Calculated properties

Mg3TiRh4 (R-3m), neutral magnesium monovacancy (next to 6 Mg and 8 Rh), 32-atom cell | DFT (r2SCAN) | density of states within about 0.4 eV of the Fermi level: 0.432 states/eV per atom
Pd5Cu4 (I4/mmm), neutral interstitial oxygen atom, 27-atom cell | BLYP | density of states within about 0.4 eV of the Fermi level: 0.896 states/eV per atom
Cu4In3Sn (Pmm2), gallium dopant on an indium site (site 2 of 3), 1 in 12 | hybrid DFT (HSE06) | density of states within about 0.4 eV of the Fermi level: 0.255 states/eV per atom
Hf3ZrS5Te3 (P3m1) | rVV10 | density of states within about 0.4 eV of the Fermi level: 0.255 states/eV per atom
V6CoPd (Pm-3), neutral palladium antisite on the cobalt site, 32-atom cell | DFT (PBEsol) | density of states within about 0.4 eV of the Fermi level: 1.248 states/eV per atom
NiSi (nickel monosilicide) (Pmmn), antimony dopant on a silicon site, 1 in 16 | DFT (LDA) | density of states within about 0.4 eV of the Fermi level: 0.348 states/eV per atom
Hf5GaSb3 (P63/mcm), germanium dopant on a gallium site, 1 in 4 | DFT (LDA) | density of states within about 0.4 eV of the Fermi level: 0.431 states/eV per atom
HfTe3 (hafnium tritelluride) (P21/m), tin dopant on a hafnium site, 8.33% Sn | hybrid DFT (HSE06) | density of states within about 0.4 eV of the Fermi level: 0.297 states/eV per atom
NbWMo2Si8 (I4/mmm), neutral silicon monovacancy (next to 4 Mo, 1 Nb and 5 Si), 24-atom cell | mBEEF | density of states within about 0.4 eV of the Fermi level: 0.354 states/eV per atom
Li4Pt3Si (R32), Bi substituting for Si, 1 in 4 | DFT (LDA) | density of states within about 0.4 eV of the Fermi level: 0.270 states/eV per atom
Cr5S8 (C2/m), selenium dopant on a sulfur site (site 2 of 3), 1 in 16 | DFT (PBEsol) (remark: not the ground state) | density of states within about 0.4 eV of the Fermi level: 0.462 states/eV per atom | spin polarisation near the Fermi level: 50.45 % | net spin moment of the cell: 25.95 μB | largest spin moment on one atom: 2.697 μB
Co2Pd3Ni3 (Cm), aluminum dopant on a palladium site (next to 4 Co, 5 Ni and 3 Pd), 1 in 9 | DFT (r2SCAN) | density of states within about 0.4 eV of the Fermi level: 0.948 states/eV per atom | spin polarisation near the Fermi level: -67.24 % | net spin moment of the cell: 20.3 μB | largest spin moment on one atom: 2.120 μB
Sc3Se (P1), neutral interstitial carbon atom, 32-atom cell | HSE12 | density of states within about 0.4 eV of the Fermi level: 0.602 states/eV per atom
CaMn3V4O12 (Im-3) | LDA+U | density of states within about 0.4 eV of the Fermi level: 0.269 states/eV per atom | spin polarisation near the Fermi level: 100 % | largest spin moment on one atom: 4.011 μB
Co2AgAl3 (P4/mmm), neutral aluminum monovacancy (8-fold site), 24-atom cell | DFT (PBEsol) | density of states within about 0.4 eV of the Fermi level: 0.422 states/eV per atom
B11 TiAg (P4/nmm) | DFT (LDA) | density of states within about 0.4 eV of the Fermi level: 0.604 states/eV per atom
Cu3AsSe4 (I-42m), calcium dopant on a copper site (site 1 of 2), 1 in 12 | hybrid DFT (HSE06) | density of states within about 0.4 eV of the Fermi level: 0.142 states/eV per atom
TiAl3-type Pd3In (I4/mmm), silicon dopant on a palladium site (site 2 of 2), 1 in 24 | DFT (LDA) | density of states within about 0.4 eV of the Fermi level: 0.448 states/eV per atom
MgCuAgGeO4 (I-4) | vdW-DF-C09 | density of states within about 0.4 eV of the Fermi level: 0.586 states/eV per atom
Sr2Pt4Zn3Al (P-4m2), copper dopant on a platinum site (site 2 of 3), 25% Cu | DFT (PBEsol) | density of states within about 0.4 eV of the Fermi level: 0.416 states/eV per atom
TiMo5PtAl (Pmm2), neutral aluminum antisite on the titanium site, 32-atom cell | hybrid DFT (HSE06) | density of states within about 0.4 eV of the Fermi level: 0.656 states/eV per atom
Zr4AsS5 (C2/m) | optB86b-vdW | density of states within about 0.4 eV of the Fermi level: 0.439 states/eV per atom
Mg2Pt3Pd8 (P-1) | MGGAC | density of states within about 0.4 eV of the Fermi level: 0.993 states/eV per atom
Hf2ZrRhAu2Al3 (Amm2), tantalum dopant on a zirconium site, 1 in 4 | DFT (PBEsol) | density of states within about 0.4 eV of the Fermi level: 0.518 states/eV per atom